DFT results

When Ba-substituted polar orthorhombic Hf0.5Zr0.5O2 with Ba on 6.25% of cation sites and 3.12% of the O sites vacant to compensate it ((001) film, equibiaxial strain 0%, one SQS realization, cell contents Hf15Zr15Ba2O62) is calculated with DFT-LDA (remark: not checked against measurements), the theoretical energy gap (counting any defect levels) is 3.71 eV.
We ran ωB97M-V/SMD//B3LYP-D4 on the aqueous oxidation of the Si-Si bond of SiH-Si under the dimer of a nine-atom cage cut from Si(100) and capped with H (a cluster model of silicon) by peracetic acid (3 further explicit waters, etchant at 1 mol/L, multistep oxidation) (remark: this method missed its lab check) and found that its free energy of the pre-reaction complex with respect to the isolated reactants at 25 °C is 21.2 kJ/mol, its ΔG(INT) vs. separated reactants (bond intact, 25 °C) is 83.4 kJ/mol, its Gibbs free energy of TS2 (Si–O bond formation, Si–Si and O–O bond cleavage) relative to the separated reactants at 25 °C is 108.4 kJ/mol and its free energy of the product complex with respect to the isolated reactants at 25 °C is -455.3 kJ/mol.
We ran r²SCAN+rVV10 on N-doped Pca2₁ Hf0.5Zr0.5O2 with N substituting on 3.12% of the anion sublattice and compensating O vacancies on 1.56% of O sites ((111) thin film, in-plane biaxial strain +2%, one Hf16Zr16O61N2 quasirandom supercell, homogeneous ferroelectric switching with the path passing through the tetragonal polymorph) (remark: not checked against measurements) and found that its polarization reversal barrier is 38.3 meV per formula unit, its E_reversed − E_initial (dopants fixed in place) is -3.8 meV per formula unit, its Psp (half the switching charge along c) is 44.2 μC/cm² and its out-of-plane spontaneous polarization is 25.2 μC/cm².
We ran LAK + Landauer transport on Ti at the Σ9 (221)[1-10] symmetric tilt grain boundary in fcc Ir (dopant on Ir site, 1.13 dopant atoms/nm²) (remark: the same calculation in r2SCAN missed its lab check on pure metals' clean boundaries; may not be converged) and found that its solute contribution to the specific grain boundary resistance is 0.076 fΩ m², its area-normalized resistance is 0.751 fΩ m², its mean reflection coefficient for electrons is 59.1 % and its area-normalized Landauer conductance is 0.7873 ×10¹⁵ S/m².
When a C atom (in C5H5Co; bonded to H, 2 C and Co; one of 5 alike) of the adsorbed product of the step O-H* + CoCp2 → O-Co(C5H5)* + CpH on hydroxylated α-Al2O3(0001) (15.3 bridging OH/nm²) (surface coverage 0.73 nm⁻²) is calculated with PBEsol ΔSCF on r²SCAN+rVV10 geometries (remark: not checked against measurements; the program warned about the relaxation's electronic state; the product may have lower forms), the carbon 1s core-electron binding energy shift (ΔCEBE) from C bonded to 4 H in gaseous CH4 is -2.44 eV.
When the bond-breaking step HCOOH* → CHOH* + oxygen adatom on molybdenum (110) with a preadsorbed (CH3)3CN density of 2.9 nm⁻² (surface cell area 1.75 nm²) is calculated with RPBE//rev-vdW-DF2, the Ea of the reverse step, with the products adsorbed apart as the reference is 1.79 eV.
We ran rev-vdW-DF2 on SiF3* → SiF2* + F* on the Mo/Si-terminated (110) surface of tetragonal MoSi2 (remark: not checked against measurements) and found that its reaction energy for separately adsorbed reactants and products is 0.62 eV.
We ran LAK on r²SCAN geometries on a Zn atom (bonded to 5 O; 3.44 Å from the defect) at interstitial H (charge -1; as H on metal; nearest metals Zn at 1.6 Å, In at 2.2 Å, Zn at 2.6 Å, Ga at 2.7 Å and Ga at 3.1 Å) in amorphous phase of In-Ga-Zn-O with 1:3:6 cation stoichiometry (remark: such values missed their lab check; a learned potential made the glass; usually not the lowest form at this charge; includes a lasting rearrangement of the glass) and found that its electric quadrupole interaction constant C_Q(⁶⁷Zn) is 12.8 MHz.
When CCCHCC adsorbed on Al/Co-terminated CoAl(110) precovered with 3.3 I per nm² (0.91 nm² cell) is calculated with rev-vdW-DF2, the minimum bond length from adsorbed-species carbon to surface cobalt is 1.85 Å, the minimum bond length from adsorbed-species carbon to surface aluminum is 1.97 Å, the maximum C-C bond length within the adsorbate is 1.44 Å and the C–H bond length in the adsorbate is 1.10 Å.
We ran r²SCAN+rVV10 on the reaction N-H* + MgCp2 → N-Mg(C5H5)* + CpH (first ligand exchange) on TiN(111) where the next N layer is entirely NH (0.93 nm² surface cell) (remark: not checked against measurements) and found that its adsorption energy prior to reaction, negative for binding is -0.55 eV, its energy of the separated products relative to the separated reactants is -0.66 eV, its ΔE_rxn from the separated reactants to the adsorbed products, prior to desorption is -1.17 eV and its energy of desorption of the gaseous product is 0.51 eV.
We ran optB88-vdW on rev-vdW-DF2 geometries on an ordered monolayer of the phosphonic acid C6H2F5O3P (R-PO(OH)2 → RPO3H* + ½ H2, R = pentafluorophenyl) on bare RuAl(110) surface (areal density 2.66 nm⁻², 1-molecule supercell) (remark: not checked against measurements; r2SCAN+rVV10's magnetism here may be an artefact; noisy by about 0.05 eV) and found that its substrate workfunction (WF) before SAM deposition is 4.91 eV.
When the Zn(Ga)-Va(O) complex in beta-Ga2O3 (C2/m, No. 12) (spin-1/2 center with net charge 0 and roughly C1 symmetry, on the oxygen site surrounded by 3 Ga at 1.91 Å on average and the gallium site surrounded by 6 O at 2.00 Å on average) is calculated with DD-PBE0 on HSE06 geometries (remark: this charge is never the stable one), the total spin-up minus spin-down population of the Ga atoms is 0.59 electrons, the total spin-up minus spin-down population of the O atoms is 0.35 electrons and the total spin-up minus spin-down population of the Zn atoms is 0.06 electrons.
We ran RPBE on the methanol/Ag(111) adsorption system with a clean substrate surface (molecular adsorption, coverage 0.87 nm⁻²) (remark: the same calculation in r2SCAN+rVV10 missed its lab check) and found that its adsorption energy E_ads (negative = exothermic) is -0.03 eV.
We ran DFT (r2SCAN) on the Sb(Si)-Si(i) complex in Si-I (spin moment 0 μB at q = +1, 1 μB at q = 0, metastable structure at q = +1 and 0) (remark: such barriers missed their lab check, and real ones can be far lower) and found that its Marcus barrier height for electron trapping at the defect with charge +1 is 0.05 eV and its Marcus-theory energy barrier to hole capture, initial charge 0 is 1.26 eV.
When interfacial La in the Cu(111)/Si3N4(0001) coincidence interface (beta polymorph of Si3N4) (most energetically favourable site, 1 impurity atom per 0.50 nm², cell matching 9:1, misorientation 0°, strain on Si3N4 -0.3%/-0.3%) is calculated with DFT (r2SCAN) (remark: an idealized interface, with no sites tried inside the Si3N4), the minimum La-N distance from the solute is 2.55 Å, the minimum La-Cu distance from the solute is 2.88 Å, the minimum La-Si distance from the solute is 3.12 Å, the q_Bader of the La solute is 1.76 e, the Hirshfeld-projected local moment on the La impurity atom is 0.00 μ_B and the Voronoi cell volume of the La solute is 17.4 Å^3.
When a Pd(Ga) center in wurtzite GaN (charge +1, spin 1, about C3v symmetry, nucleus: N with 4 Ga at 1.93 to 1.95 Å, 4.92 Å from the atom with the most spin, mean of 6 alike) is calculated with hybrid DFT (HSE06), the principal component of A(¹⁴N) with the smallest absolute value is 0.94 MHz, the ¹⁴N A-tensor eigenvalue of intermediate magnitude is 0.95 MHz, the ¹⁴N HFC tensor principal value of greatest magnitude is 2.75 MHz and the core polarisation term of the ¹⁴N isotropic HFCC is -0.55 MHz.
We ran DFT-LDA on a (110) superlattice composed of the perovskites SrTiO3 and SrSnO3 ((m, n) = (1, 1) cation planes, stress σ = 0, SG P21, apc ≤ bpc) (remark: not checked against measurements; omits the quantum motion that keeps real SrTiO3 non-polar) and found that its site-averaged Ti polar displacement δa is 0.000 Å, its average Ti polar off-centering along b is 0.000 Å, its site-averaged Ti polar displacement δc is 0.135 Å and its ionic polarization calculated from formal charges is 10.6 μC/cm².
We ran DFT (r2SCAN) on an In atom (bonded to 5 O; 3.56 Å from the defect) at interstitial H (charge -1; as H on metal; nearest metals In at 1.8 Å, In at 1.9 Å, Zn at 2.2 Å, Zn at 3.5 Å and In at 3.5 Å) in amorphous In-Zn-O with In:Zn = 5:1 (remark: not checked against measurements; a learned potential made the glass; usually not the lowest form at this charge; without the cell's charged background, about 0.2 eV higher per unit of positive charge; with the core hole its sign may differ) and found that its In 1s XPS binding energy shift (initial-state approximation) referenced to the mean of all In sites in the defect-free film is -0.33 eV and its ΔEB(In 1s, initial state) with respect to the same site in the defect-free cell is -0.01 eV.
We ran rev-vdW-DF2 on the reaction CH3N(CH3)CH2CH2NCH3* → CH3N(CH3)CH2CH2NCH2* + H* on Al-terminated NiAl(100) (remark: this method missed its lab check; the barrier may be too low, as DFT didn't follow the whole path) and found that its Ea from the adsorbed reactant is 0.95 eV.
We ran hybrid DFT (HSE06) on a N(B) center in h-BN (at the measured lattice, charge +1, spin 1/2, about D3h symmetry, nucleus: B with 3 N at 1.44 to 1.45 Å, 4.41 Å from the atom with the most spin, mean of 6 alike) and found that its CQ(¹¹B) is 3.72 MHz, its nuclear quadrupole coupling asymmetry η is 0.01 and its ∫(ρ↑ − ρ↓) dV over the atom's Voronoi cell is 0.000 electrons.
We ran r²SCAN ΔSCF on r²SCAN+rVV10 geometries on an F atom (bonded to Si of the surface; one of 3 alike) of reacted octafluorocyclobutane (split into C4F5 (on N and Si) and 3 × F (on Si)) on beta-Si3N4 (0001) (clean surface) (surface coverage 0.67 nm⁻²) (remark: its lab check passed, but had no case like this; the surface is metastable, as it has a lower form; other products may be lower) and found that its EB(F 1s) (adsorbate-free surface E_vac = 0, calibrated to one experimental line) is 691.40 eV.
When a Ga atom (bonded to 4 O at 1.80 to 1.88 Å) in amorphous phase of In-Ga-Zn-O with 5:1:6 cation stoichiometry (non-defective cell, melt-quench realization 5) is calculated with LAK on r²SCAN geometries (remark: such values missed their lab check; a learned potential made the glass), the ⁷¹Ga quadrupole coupling constant (C_Q) is 14.0 MHz.
When the gas-phase reaction TaCl4(Me-amd) → TaCl3(Me-amd) + Cl (Me-amd: N,N'-dimethylacetamidinato) is calculated with a collision-limit estimate on ωB97M-V//PBE0-D3(BJ) (remark: not checked against measurements), the log10 of the upper-bound first-order rate constant (s⁻¹) in the high-pressure limit at 200 °C is -23.0.
When a parallel bilayer of CdI2-type ZnCl2 on HfS2 sliding from AbC AbC to AbC BcA stacking (site order bottom to top, uppercase = anion, coherently strained layers) is calculated with r²SCAN+rVV10 (remark: not checked against measurements; the shear stress is rough), the theoretical interlayer shear strength, sliding out of AbC AbC stacking is 299 MPa.